Calculated properties

When one Hf atom on free-standing monolayer 1T-HfSe2 with two Se vacancies, one in each face and as close as they can be is calculated with rev-vdW-DF2 on r2SCAN+rVV10 geometries (remark: the same calculation in r2SCAN+rVV10 missed its lab check; the empty opening is metastable), the binding energy at the most stable site, relative to the free atom (positive = bound) is 5.05 eV, the transition-state energy for penetration relative to the free atom is -3.90 eV, the most favorable site energy, adatom on the perfect sheet as reference is -0.37 eV and the saddle-point energy for permeation through the sheet, relative to an adatom on the pristine sheet is 0.78 eV.
When the Cu_Ru-H_i pair in Ru in P63/mmc (1.89 Å pair in a 96-site cell, 4 host atoms common to both first shells, H–Ru coordination number 5) is calculated with DFT-r2SCAN (remark: not checked against measurements), the binding energy Eb (positive values indicate an attractive interaction) is 0.063 eV.
We ran HSE06-D3(BJ) on r2SCAN+rVV10 geometries on one Br atom on free-standing monolayer 1H-WS2 with two S vacancies, one in each face and as close as they can be (remark: barely checked against measurements) and found that its binding energy at the most stable site (relative to the free atom, positive if bound) is 3.11 eV, its adsorption energy referenced to ½ Br2, at the deepest site is -1.96 eV and its lowest-energy-site energy relative to adsorption on the pristine layer is -2.40 eV.
When lone zirconium atom on a free-standing one-layer InSe membrane with one missing Se atom in the top face is calculated with HSE06+rVV10 on r2SCAN+rVV10 geometries (remark: the same calculation in r2SCAN+rVV10 missed its lab check), the binding energy at the most stable site, relative to the free atom (positive = bound) is 5.63 eV, the transition-state energy for penetration relative to the free atom is -3.85 eV, the most favorable site energy, adatom on the perfect sheet as reference is -3.68 eV and the saddle-point energy for permeation through the sheet, relative to an adatom on the pristine sheet is -1.90 eV.
When one Pb atom on a free-standing 1H-WSe2 sheet with an O impurity on one Se site of the upper surface is calculated with r2SCAN+rVV10 (remark: this method missed its lab check), the binding energy at the most stable site, relative to the free atom (positive = bound) is 1.09 eV, the transition-state energy for penetration relative to the free atom is 4.84 eV, the most favourable site energy per Pb atom relative to bulk Pb is 2.01 eV, the E_f of the penetration transition state (μ_Pb = bulk Pb) is 7.94 eV, the most favorable site energy, adatom on the perfect sheet as reference is -0.16 eV and the saddle-point energy for permeation through the sheet, relative to an adatom on the pristine sheet is 5.77 eV.
We ran HSE06-D3(BJ) on r2SCAN+rVV10 geometries on one Se atom on free-standing monolayer 1H-WSe2 with two Se vacancies, one in each face and as close as they can be (remark: barely checked against measurements) and found that its binding energy at the most stable site (relative to the free atom, positive if bound) is 5.62 eV and its lowest-energy-site energy relative to adsorption on the pristine layer is -4.21 eV.
We ran DFT-r2SCAN on the defect pair of copper and off-center fluorine, each replacing one molybdenum atom, in Mo in Im-3m (supercell of 108 sites, pair distance 3.72 Å, ideal sites 4.46 Å apart, 3 shared host neighbours, F with 5 neighbouring Mo) (remark: this method missed its lab check on indium's pairs in Cu and Ag; may include binding to the vacancy beside F; the interaction reaches far, so further shells and periodic images may matter) and found that its binding energy Eb (positive values indicate an attractive interaction) is 0.087 eV.
When a pair of hydrogen and oxygen interstitials in RuAl in Pm-3m (CsCl prototype, 108-site cell, d = 2.99 Å, non-overlapping host neighbour shells, H neighbours: 2 Ru + 2 Al, O neighbours: 2 Al + 2 Ru) is calculated with DFT-r2SCAN (remark: not checked against measurements), the binding energy Eb (positive values indicate an attractive interaction) is -0.030 eV.
When single V atom on unsupported 1H-phase MoSe2 monolayer with one substitutional O at an upper-face Se site is calculated with rev-vdW-DF2 on r2SCAN+rVV10 geometries (remark: the same calculation in r2SCAN+rVV10 missed its lab check; a lower state that displaces an atom of the sheet isn't counted), the binding energy at the most stable site, relative to the free atom (positive = bound) is 2.87 eV and the most favorable site energy, adatom on the perfect sheet as reference is -0.71 eV.
When one Y atom on free-standing monolayer 1H-MoSe2 with a vacancy of one Mo and three of its Se neighbours (cut from the upper face) is calculated with HSE06+rVV10 on r2SCAN+rVV10 geometries (remark: the same calculation in r2SCAN+rVV10 missed its lab check), the binding energy at the most stable site, relative to the free atom (positive = bound) is 6.96 eV, the transition-state energy for penetration relative to the free atom is -6.46 eV, the most favorable site energy, adatom on the perfect sheet as reference is -4.88 eV and the saddle-point energy for permeation through the sheet, relative to an adatom on the pristine sheet is -4.38 eV.
We ran RPBE on r2SCAN+rVV10 geometries on one Sr atom on free-standing monolayer 1T-SnS2 with one S vacancy in the upper face (remark: the same calculation in r2SCAN+rVV10 missed its lab check; a lower state that displaces an atom of the sheet isn't counted) and found that its binding energy at the most stable site, relative to the free atom (positive = bound) is 3.84 eV and its most favorable site energy, adatom on the perfect sheet as reference is -0.53 eV.
When a pair of substitutional Zr and S atoms on the Cu sublattice of Cu in Fm-3m (108-site supercell, 2.56 Å apart on lattice sites 2.53 Å apart, no shared host neighbours) is calculated with PBEsol on rescaled r2SCAN geometries (remark: the same calculation in r2SCAN missed its lab check on indium's pairs in Cu and Ag), the binding energy Eb (positive values indicate an attractive interaction) is 0.466 eV.
When the Co_Al-O_i pair in Al in Fm-3m (supercell of 108 sites, pair distance 4.41 Å, 1 shared host neighbour, O with 4 neighbouring Al) is calculated with RPBE on rescaled r2SCAN geometries (remark: not checked against measurements; too high if the lone guest has a lower state with a moment; may not be converged with the k-mesh), the binding energy Eb (positive values indicate an attractive interaction) is -0.002 eV.
We ran rev-vdW-DF2 on r2SCAN+rVV10 geometries on one Ta atom on defect-free freestanding single-layer 1T-PtSe2 (remark: the same calculation in r2SCAN+rVV10 missed its lab check; may not be converged; at its deepest site the atom has taken the place of one Pt, which it pushed off) and found that its binding energy at the most stable site, relative to the free atom (positive = bound) is 7.39 eV.
We ran RPBE on rescaled r2SCAN geometries on the Si_Cu-O_i pair in CuAl2 in I4/mcm (θ structure, 96-site cell, d = 3.82 Å, 1 host atom neighbouring both, O with 4 Al neighbours) (remark: not checked against measurements; the lone Si has another site of nearly the same energy) and found that its binding energy Eb (positive values indicate an attractive interaction) is -0.072 eV.
We ran PBEsol on rescaled r2SCAN geometries on a pair of hydrogen and nitrogen interstitials in Rh in Fm-3m (supercell, N_sites = 108) (remark: not checked against measurements) and found that its maximum binding energy among the configurations examined (attraction positive) is -0.016 eV.
We ran r2SCAN+rVV10 on one cadmium atom on free-standing monolayer 1H-WSe2 with a vacancy of one tungsten and three of its selenium neighbours (cut from the upper face) (remark: this method missed its lab check) and found that its binding energy at the most stable site, relative to the free atom (positive = bound) is 1.23 eV, its transition-state energy for penetration relative to the free atom is -0.80 eV, its most favourable site energy per Cd atom relative to bulk Cd is 0.10 eV, its E_f of the penetration transition state (μ_Cd = bulk Cd) is 0.53 eV, its most favorable site energy, adatom on the perfect sheet as reference is -1.01 eV and its saddle-point energy for permeation through the sheet, relative to an adatom on the pristine sheet is -0.58 eV.
When one magnesium atom on free-standing monolayer 1H-MoSe2 with a vacancy of one molybdenum and three of its selenium neighbours (cut from the upper face) is calculated with HSE06+rVV10 on r2SCAN+rVV10 geometries (remark: the same calculation in r2SCAN+rVV10 missed its lab check), the binding energy at the most stable site, relative to the free atom (positive = bound) is 2.82 eV, the transition-state energy for penetration relative to the free atom is -2.53 eV, the most favorable site energy, adatom on the perfect sheet as reference is -2.43 eV and the saddle-point energy for permeation through the sheet, relative to an adatom on the pristine sheet is -2.14 eV.
We ran RPBE-D3(0) on r2SCAN+rVV10 geometries on one F atom on free-standing monolayer 1H-WS2 with two S vacancies, one in each face and as close as they can be (remark: barely checked against measurements) and found that its binding energy at the most stable site (relative to the free atom, positive if bound) is 3.66 eV, its adsorption energy referenced to ½ F2, at the deepest site is -2.69 eV and its lowest-energy-site energy relative to adsorption on the pristine layer is -2.26 eV.
We ran RPBE-D3(0) on r2SCAN+rVV10 geometries on one H atom on free-standing monolayer 1H-WS2 with two S vacancies, one in each face and as close as they can be (remark: barely checked against measurements) and found that its binding energy at the most stable site (relative to the free atom, positive if bound) is 2.37 eV, its adsorption energy referenced to ½ H2, at the deepest site is -0.09 eV and its lowest-energy-site energy relative to adsorption on the pristine layer is -1.92 eV.
When 1T-PtSe2 monolayer, free-standing, with adjacent upper-face and lower-face Se vacancies at minimum separation and one Y atom is calculated with r2SCAN+rVV10 (remark: this method missed its lab check; a lower state that displaces an atom of the sheet isn't counted), the binding energy at the most stable site, relative to the free atom (positive = bound) is 7.34 eV, the most favourable site energy per Y atom relative to bulk Y is -3.01 eV and the most favorable site energy, adatom on the perfect sheet as reference is -2.77 eV.
We ran RPBE on r2SCAN+rVV10 geometries on one Pd atom on a free-standing trigonal-prismatic (1H) MoSe2 monolayer with two adjacent Se top-bottom pairs missing (remark: the same calculation in r2SCAN+rVV10 missed its lab check) and found that its binding energy at the most stable site, relative to the free atom (positive = bound) is 3.07 eV and its most favorable site energy, adatom on the perfect sheet as reference is -1.68 eV.
When an isolated Cr atom on suspended defect-free single-layer 2H-MoS2, strained 6% biaxially in tension is calculated with HSE06+rVV10 on r2SCAN+rVV10 geometries (remark: the same calculation in r2SCAN+rVV10 missed its lab check), the binding energy at the most stable site, relative to the free atom (positive = bound) is 2.30 eV and the transition-state energy for penetration relative to the free atom is -1.17 eV.
When one Ga atom on free-standing monolayer 1H-MoS2 with O substituting both S atoms of one column is calculated with HSE06+rVV10 on r2SCAN+rVV10 geometries (remark: the same calculation in r2SCAN+rVV10 missed its lab check), the binding energy at the most stable site, relative to the free atom (positive = bound) is 1.98 eV, the transition-state energy for penetration relative to the free atom is 2.60 eV, the most favorable site energy, adatom on the perfect sheet as reference is -0.47 eV and the saddle-point energy for permeation through the sheet, relative to an adatom on the pristine sheet is 4.11 eV.